Calculated properties

According to OFR2, Ge3Se2S in Amm2 (remark: doubtful: it includes the strain energy of another functional's geometry) has an energy of mixing from GeS and GeSe in the Amm2 structure of 6.141 meV/atom.